Simulation summary

According to MVS, a (100) slab of tetragonal CoPt2Ni (I4/mmm) (9.4 Å thick film) has an electronic DOS in a window of about ±0.2 eV centered on the Fermi energy of 1.195 states/eV per atom, a spin polarization P close to the Fermi level of -80.04 % and a maximum local spin moment of 2.320 Bohr magnetons.
According to r²SCAN, a (10-10) slab of hexagonal Mg3Y2Cu (P63/mmc) (5.1 Å thick film) (remark: doubtful) has an electronic DOS in a window of about ±0.2 eV centered on the Fermi energy of 0.972 states/eV per atom.
According to r2SCAN+rVV10, CoCu5Al (R3m) has an electronic DOS in a window of about ±0.2 eV centered on the Fermi energy of 0.404 states/eV per atom, a spin polarization P close to the Fermi level of -27.93 % and a maximum local spin moment of 1.977 Bohr magnetons.
According to r²SCAN, a (11-20) slab of rhombohedral Co2AgCu (R-3m) (6.5 Å thick film) has an electronic DOS in a window of about ±0.2 eV centered on the Fermi energy of 0.587 states/eV per atom, a spin polarization P close to the Fermi level of -47.59 % and a maximum local spin moment of 2.084 Bohr magnetons.
At the r²SCAN level, a (11-20) film of BaSrF2 (about 9 Å thick (on the ordered crystal's own axes), with Mg for the outermost Ba) shows an electronic DOS in a window of about ±0.2 eV centered on the Fermi energy of 0.391 states/eV per atom.
At the HSE06 level, RbK2PtO4 (I-4m2) shows an electronic DOS in a window of about ±0.2 eV centered on the Fermi energy of 0.956 states/eV per atom.
At the HSE06 level, a (100) slab of orthorhombic BaPd5Ga2 (Immm) (9.9 Å thick film) shows an electronic DOS in a window of about ±0.2 eV centered on the Fermi energy of 0.246 states/eV per atom.
According to rev-vdW-DF2, a (110) slab of tetragonal Nb4RhPt3 (P4/mmm) (9.9 Å thick film) has an electronic DOS in a window of about ±0.2 eV centered on the Fermi energy of 0.929 states/eV per atom.
At the GGA-PBEsol level, a (110) slab of Heusler ScPd2Sn (4.6 Å thick film) shows an electronic DOS in a window of about ±0.2 eV centered on the Fermi energy of 0.661 states/eV per atom.
At the HSEsol level, a (100) slab of tetragonal VGeSb (P4/nmm) (5.4 Å thick film) shows an electronic DOS in a window of about ±0.2 eV centered on the Fermi energy of 0.371 states/eV per atom, a spin polarization P close to the Fermi level of -52.53 % and a maximum local spin moment of 2.122 Bohr magnetons.
According to r²SCAN, a (010) slab of IrRhAl4 (around 7 Å in thickness, indices relative to the ordered structure's axes) has an electronic DOS in a window of about ±0.2 eV centered on the Fermi energy of 0.364 states/eV per atom.
According to HSE06, a (110) slab of tetragonal Ir5ZnAl4 (P4/mmm) (8.4 Å thick film) has an electronic DOS in a window of about ±0.2 eV centered on the Fermi energy of 0.421 states/eV per atom.
At the mBEEF level, tetragonal Hf4NbC5 (I4/m) shows an electronic DOS in a window of about ±0.2 eV centered on the Fermi energy of 0.184 states/eV per atom.
At the r2SCAN+SOC level, a (10-10) slab of hexagonal ZrNiGa (P-62m) (11.8 Å thick film) shows an electronic DOS in a window of about ±0.2 eV centered on the Fermi energy of 0.604 states/eV per atom.
According to HSE06, a (110) slab of tetragonal V4W3Mn (P4/mmm) (10.6 Å thick film) has an electronic DOS in a window of about ±0.2 eV centered on the Fermi energy of 0.596 states/eV per atom.
At the GGA-PBEsol level, the (10-11) surface of Ca4Au2Ge (R-3m) (12.9 Å film) shows an electronic DOS in a window of about ±0.2 eV centered on the Fermi energy of 0.424 states/eV per atom.